Calculated properties

rearranged form of fluorinated α-Al2O3(1-102), with terminal F and bridging F, after adsorbing 3.3 HF per nm², 1.22 nm² surface cell / r²SCAN+rVV10 (remark: a rebuilt layer, which a real surface needn't reach) / mean Bader charge of lifted surface O bonded to 1 H from the added atoms, before modification -1.71 e / average Bader charge after modification on lifted surface O bonded to 1 added H -1.53 e / ⟨d(O–Al)⟩ before modification (unbroken back bonds, lifted surface O bound to 1 added H) 1.823 Å / average post-modification O–Al bond distance over the unbroken backbonds of lifted surface O coordinated to 1 added H 1.799 Å
Rh(111) surface carrying 5.4 adsorbed chlorine atoms per nm², with no termination before adsorption, 0.75 nm² surface cell / r²SCAN+rVV10 (remark: r2SCAN+rVV10's magnetism here may be an artefact) / initial-state mean Bader charge of the surface rhodium atoms that go on to bond 1 added Cl -0.05 e / mean QTAIM (Bader) atomic charge of surface Rh in the modified surface, 1 added Cl attached 0.11 e / initial mean bond distance to back-bonded Rh neighbors, intact bonds, for surface Rh that takes up 1 added Cl 2.668 Å / mean Rh–Rh back-bond length after modification, intact back bonds of surface Rh bonded to 1 added Cl 2.668 Å
clean ZrN(100) surface after uptake of 1.2 S atoms/nm², 0.84 nm² surface cell / r²SCAN+rVV10 / initial-state mean Bader charge of the surface zirconium atoms that go on to bond 1 added S 1.99 e / mean QTAIM (Bader) atomic charge of surface Zr in the modified surface, 1 added S attached 2.14 e / mean Zr–N back-bond length before modification, for back bonds that stay intact, surface Zr bonded to 1 of the added S 2.268 Å / average length of the unbroken Zr–N back bonds after surface modification, for surface Zr atoms with 1 added S attached 2.333 Å
diamond(100)-(2×1), with one H on each dimer atom, after adsorbing 2.0 HF per nm², 1.01 nm² cell / r²SCAN+rVV10 (remark: a rebuilt layer, which a real surface needn't reach) / initial-state mean Bader charge of the surface carbon atoms that go on to bond 1 added F 0.01 e / mean QTAIM (Bader) atomic charge of surface C in the modified surface, 1 added F attached 0.45 e / initial mean bond distance to back-bonded C neighbors, intact bonds, for surface C that takes up 1 added F 1.566 Å / mean C–C back-bond length after modification, intact back bonds of surface C bonded to 1 added F 1.562 Å
Cl/Ge(100), coverage 7.8 Cl nm⁻², adsorbed on the clean p(2×2) buckled-dimer reconstruction, 1.28 nm² surface cell / r²SCAN+rVV10 (remark: a rebuilt layer, which a real surface needn't reach) / mean Bader charge of lifted surface Ge bonded to 3 Cl from the added atoms, before modification 0.03 e / average Bader charge after modification on lifted surface Ge bonded to 3 added Cl 1.46 e
SrO-terminated tetragonal SrTiO3(001), initially clean, with 0.8 HCl nm⁻² adsorbed, 1.21 nm² surface cell / r²SCAN+rVV10 / initial-state mean Bader charge of the surface strontium atoms that go on to bond 1 added Cl 1.61 e / mean QTAIM (Bader) atomic charge of surface Sr in the modified surface, 1 added Cl attached 1.62 e / mean Sr–O back-bond length before modification, for back bonds that stay intact, surface Sr bonded to 1 of the added Cl 2.674 Å / average length of the unbroken Sr–O back bonds after surface modification, for surface Sr atoms with 1 added Cl attached 2.732 Å
hydroxylated rutile SnO2(110), with 4.7 terminal OH and 4.7 bridging OH per nm², after replacing 0.8 OH per nm² by Br, 1.29 nm² cell / r²SCAN+rVV10 (remark: sensitive to the slab's thickness) / initial-state mean Bader charge of the surface tin atoms that go on to bond 1 added Br 2.60 e / mean QTAIM (Bader) atomic charge of surface Sn in the modified surface, 1 added Br attached 2.48 e / mean Sn–O back-bond length before modification, for back bonds that stay intact, surface Sn bonded to 1 of the added Br 2.078 Å / average length of the unbroken Sn–O back bonds after surface modification, for surface Sn atoms with 1 added Br attached 2.073 Å
originally adsorbate-free (001) facet of anatase TiO2 after an uptake of 3.1 HCl per nm², 1.28 nm² surface cell / r²SCAN+rVV10 (remark: a rebuilt layer, which a real surface needn't reach; the starting surface has a lower form) / initial-state mean Bader charge of the surface titanium atoms that go on to bond 1 added Cl 2.29 e / mean QTAIM (Bader) atomic charge of surface Ti in the modified surface, 1 added Cl attached 2.29 e / mean Ti–O back-bond length before modification, for back bonds that stay intact, surface Ti bonded to 1 of the added Cl 1.954 Å / average length of the unbroken Ti–O back bonds after surface modification, for surface Ti atoms with 1 added Cl attached 1.920 Å
β-Si3N4(10-10) bearing 4.5 NH2 and 4.5 NH per nm², following the adsorption of 4.5 HCl per nm², 1.32 nm² surface cell / r²SCAN+rVV10 / mean Bader charge of lifted surface N bonded to 2 H from the added atoms, before modification -1.57 e / average Bader charge after modification on lifted surface N bonded to 2 added H -1.13 e
AlN(0001) at θ(F) = 0.75 ML with respect to top-layer Al, with 6.0 × 10¹⁴ HF cm⁻² adsorbed, 1.00 nm² surface cell / r²SCAN+rVV10 (remark: a rebuilt layer, which a real surface needn't reach; the polar slab has an unscreened field) / mean Bader charge of lifted surface Al bonded to 2 F from the added atoms, before modification 2.53 e / average Bader charge after modification on lifted surface Al bonded to 2 added F 2.62 e / mean length of the intact back bonds to F, N before the modification (lifted surface Al bonded to 2 F of the added atoms) 1.873 Å / mean length of the intact back bonds to F, N after the modification (lifted surface Al bonded to 2 F of the added atoms) 1.883 Å
α-quartz SiO2(10-10) with 7.6 vicinal silanols per nm², after replacing 7.6 OH per nm² by F, 1.31 nm² surface cell / r²SCAN+rVV10 / initial-state mean Bader charge of the surface silicon atoms that go on to bond 1 added F 3.36 e / mean QTAIM (Bader) atomic charge of surface Si in the modified surface, 1 added F attached 3.37 e / mean Si–O back-bond length before modification, for back bonds that stay intact, surface Si bonded to 1 of the added F 1.616 Å / average length of the unbroken Si–O back bonds after surface modification, for surface Si atoms with 1 added F attached 1.610 Å
HBr/GaN(10-10) (3.0 molecules nm⁻² adsorbed on the clean surface), 0.99 nm² surface cell / r²SCAN+rVV10 / initial-state mean Bader charge of the surface gallium atoms that go on to bond 1 added Br 1.55 e / mean QTAIM (Bader) atomic charge of surface Ga in the modified surface, 1 added Br attached 1.62 e / mean Ga–N back-bond length before modification, for back bonds that stay intact, surface Ga bonded to 1 of the added Br 1.867 Å / average length of the unbroken Ga–N back bonds after surface modification, for surface Ga atoms with 1 added Br attached 1.941 Å
HBr/Cu2O(111) (7.3 molecules nm⁻² adsorbed on the clean surface), 1.24 nm² surface cell / r²SCAN+rVV10 (remark: a rebuilt layer, which a real surface needn't reach) / initial-state mean Bader charge of the surface copper atoms that go on to bond 1 added Br 0.48 e / mean QTAIM (Bader) atomic charge of surface Cu in the modified surface, 1 added Br attached 0.49 e / mean length of the intact back bonds to Cu, O before the modification (surface Cu bonded to 1 Br of the added atoms) 2.363 Å / mean length of the intact back bonds to Cu, O after the modification (surface Cu bonded to 1 Br of the added atoms) 2.491 Å
Pd(111) surface carrying 22.9 adsorbed fluorine atoms per nm², with no termination before adsorption, 0.79 nm² surface cell / r²SCAN+rVV10 (remark: a rebuilt layer, which a real surface needn't reach; r2SCAN+rVV10's magnetism here may be an artefact) / initial-state mean Bader charge of the surface palladium atoms that go on to bond 1 added F 0.01 e / mean QTAIM (Bader) atomic charge of surface Pd in the modified surface, 1 added F attached 0.20 e / initial mean bond distance to back-bonded Pd neighbors, intact bonds, for surface Pd that takes up 1 added F 2.751 Å / mean Pd–Pd back-bond length after modification, intact back bonds of surface Pd bonded to 1 added F 2.797 Å
reconstructed clean C54-TiSi2(001) after adsorption of 7.7 F per nm², 1.57 nm² surface cell / r²SCAN+rVV10 (remark: a rebuilt layer, which a real surface needn't reach) / initial-state mean Bader charge of the surface silicon atoms that go on to bond 3 added F -0.29 e / mean QTAIM (Bader) atomic charge of surface Si in the modified surface, 3 added F attached 1.95 e / initial mean bond distance to back-bonded Si neighbors, intact bonds, for surface Si that takes up 3 added F 2.378 Å / mean Si–Si back-bond length after modification, intact back bonds of surface Si bonded to 3 added F 2.317 Å
W(110) precovered with 0.5 ML O in threefold hollow sites (2×1), with 3.5 F/nm² then adsorbed, 1.13 nm² surface cell / r²SCAN+rVV10 / initial-state mean Bader charge of the surface tungsten atoms that go on to bond 1 added F 0.47 e / mean QTAIM (Bader) atomic charge of surface W in the modified surface, 1 added F attached 0.68 e / average intact back-bond distance to O and W prior to modification, for surface W subsequently coordinated by 1 added F 2.606 Å / bond distance averaged over the intact back bonds from surface W carrying 1 added F to its O and W neighbors, after modification 2.610 Å